Computed values

Q: What does rev-vdW-DF2 give for bcc lithium metal?
A: The P-wave velocity is 5.86 km/s, the transverse speed of sound is 2.77 km/s and the Debye temperature θD is 299 K.
When it is measured, the longitudinal speed of sound is 6030 m/s, the transverse speed of sound is 2.706 km/s (cubic, 0 K) and the Debye temperature is 352 K (0 K, calorimetric).

Q: What does r2SCAN+D4 give for Cu2Mg [Fd-3m]?
A: The P-wave velocity is 5.21 km/s, the transverse speed of sound is 2.65 km/s and the Debye temperature θD is 367 K.
When it is measured, the Debye temperature is 332 K (C15).